DFT results

| crystal | space group | system | method | remark | result |
|---|---|---|---|---|---|
| Ba4HfO6 | R-3c, no. 167 | neutral hafnium monovacancy, at the Hf-rich extreme | r²SCAN | - | defect formation enthalpy ΔHf 14.12 eV |
| BaAl4O7 | Pnma, no. 62 | chlorine incorporated on the oxygen sublattice, position 8d, fractional coordinates 0.11, 0.61, 0.65, growth limit with the lowest E_form for this defect | r2SCAN with HSE06 band edges | further charges may be stable | formation energy at the VBM for charge state +1 -2.92 eV; formation energy at the VBM for charge state -1 8.50 eV |
| CuAu-ordered CuInS2 | P-4m2, no. 115 | vanadium incorporated on the copper sublattice | r2SCAN with HSE06 band edges | further charges may be stable | zero-phonon energy for hole capture at a centre of charge +1 0.60 eV; lattice reorganization energy λ (h⁺ capture, initial q = +1) 0.29 eV; average phonon energy for hole capture in charge state +1 27 meV; lower bound on the Huang–Rhys factor S for hole capture in charge state +1 10.8; classical NMP hole-capture barrier (initial charge state +1) 0.08 eV; emission peak energy for radiative hole capture in charge state +1 0.31 eV |
| SbP2O6F2 | P-3 | - | r2SCAN+rVV10 | - | exfoliation energy 12.8 meV Å⁻²; exfoliation energy E_exf 26 meV/atom; IE (monolayer) 6.13 eV |